formula, symmetry, case, functional, remark, result, measured
Tl2Sb3Te6, R-3m, -, r2SCAN+rVV10, -, volume 32.7 Å3/atom, -
ZnN6, C2, -, r2SCAN, -, shear modulus 8 GPa; elastic modulus (E) 21 GPa, -
ilmenite BiNaO3, -, -, "a photodiode's simulation (drift-diffusion, with HSE06's gap and AMSET on r2SCAN's bands)", -, photodetector bandwidth 8.70 GHz; η × f_3dB 8.70 GHz; photodiode saturation current density 659.1 A/cm²; photodiode quantum efficiency (QE) at 213 nm 100 %, -
BaSc2(SO3)4, P-1, -, r2SCANh, -, optical dielectric constant 2.98; min. optical phonon freq. (Γ point) 35 cm^-1; max. Gamma-point phonon frequency (incl. LO/TO splitting) 1091 cm^-1, -
Cu4PdSc, F-43m, -, isotropic Eliashberg theory in r2SCAN, -, r2SCAN superconducting transition temperature from isotropic Eliashberg theory including any spin-orbit correction 0.1 K, -
VCu3Te4, P-43m, -, Boltzmann equation in r2SCAN, -, "r2SCAN BTE coherent share of κ_lat at room temperature 0.78 %; κph anisotropy ratio (max/min, 300 K, r2SCAN-BTE) 1.00; smallest eigenvalue of the κL tensor at room temperature (r2SCAN-BTE) 6.37 W m⁻¹ K⁻¹; mean relative phonon linewidth at room temperature (BTE, r2SCAN) 0.79 %; isotropic average of the lattice thermal conductivity tensor at room temperature (Boltzmann transport, r2SCAN meta-GGA) 6.37 W m⁻¹ K⁻¹", -
kesterite SnZnAg2Te4, -, "temperature: 900, bands: hse06, doping: 19", r2SCAN's bands fitted to HSE06's (with spin-orbit coupling), -, HSE06+SOC band gap of the bands used (negative for band overlap) 0.69 eV, -
GaGd2SbO7, Imma, -, HSE06, -, calculated Eg (direct) 4.23 eV, -
TaSc3N4, Cmmm, -, r2SCAN, -, calculated density 7.01 g cm⁻³; energy above the lowest-energy combination of other phases 35 meV atom⁻¹; cohesive energy per atom 6.88 eV/atom; DOS(EF) 0.21 per eV per atom, -
SnHg2SiAs4, I-4, -, r2SCAN, "only rough, in a semimetal", second-largest principal plasma energy ħω_p as a fraction of the largest 0.75, -
Zn2HgMgS4, I-42m, -, r2SCANh, -, net spin moment 0.00 Bohr magnetons per atom, -
Sr5(PO4)3F, P63/m, -, r2SCAN, -, shear modulus 43 GPa; elastic modulus (E) 110 GPa, -
Ca2CuP2O8, C2/m, -, r2SCAN+U+rVV10, -, volume 12.6 Å3/atom, -
YInN2, Pna21, -, "r2SCAN with independent particles and HSE06's gap, at long wavelengths", -, static birefringence Δn (IPA) 0.025; independent-particle refractive index in the long-wavelength limit 2.40, -
CrB-type ZrAl, Cmcm, -, "r2SCAN, from the optical spectrum", -, intraband plasma frequency 4.47 eV, -
irarsite (IrAsS), P2_13, -, "r2SCAN, without spin-orbit coupling, at 300 K", -, electron density-of-states effective mass 0.65 mₑ; hole density-of-states effective mass 3.29 mₑ, -
Bi2Te3, C2/m, -, HSE06, -, calculated band gap 0.54 eV, Bi2Te3 (R-3m): band gap = 0.15 eV (300 K)
BiSb3Te6, Pm, "temperature: 300, bands: hse06, doping: 19", r2SCAN's bands fitted to HSE06's (with spin-orbit coupling), -, HSE06+SOC band gap of the bands used (negative for band overlap) 0.13 eV, -
Ru2Dy5Te2, Cmce, -, r2SCAN, "without scattering by electrons; metallic, and in good metals electrons carry most of the heat; the lattice part leaves out scattering by electrons, so may be too high", "lattice contribution to the thermal conductivity along a at room temperature (Boltzmann transport, r2SCAN functional) 0.48 W m⁻¹ K⁻¹; phonon thermal conductivity along b at room temperature from r²SCAN Boltzmann transport calculations 0.60 W m⁻¹ K⁻¹; κL along c at room temperature (r2SCAN-BTE) 0.62 W m⁻¹ K⁻¹; lattice contribution to the thermal conductivity at room temperature (directional average, single isotope per element, r2SCAN + BTE) 0.57 W m⁻¹ K⁻¹; highest principal lattice thermal conductivity (LTC) at room temperature from an r2SCAN phonon BTE calculation 0.62 W m⁻¹ K⁻¹", -
Cd2SnSiP4, I-4, -, HSE06, -, largest eigenvalue of the κl tensor at room temperature (HSE06 + BTE) 13.56 W m⁻¹ K⁻¹, -
IrGe, Pnma, -, isotropic Eliashberg theory in r2SCAN, -, isotropic Eliashberg Tc (r2SCAN) 4.1 K, "superconducting temperature = 4.7 K (B13, MnP type)"
KSbO3, R-3, -, "PBEsol, with HSE06's band energies", -, "weighted hole mobility μ(m*_DOS/me)^(3/2) 56 cm2/V·s; μp in the basal plane of a uniaxial (tetragonal, trigonal or hexagonal) crystal 1 cm2/V·s", -
LuWO4, P-1, -, r2SCAN+U+rVV10, -, E_f -2.87 eV/atom, -
Ga2GeSe, I-42d, -, r2SCAN, -, r2SCAN electronic dielectric constant 12.30, -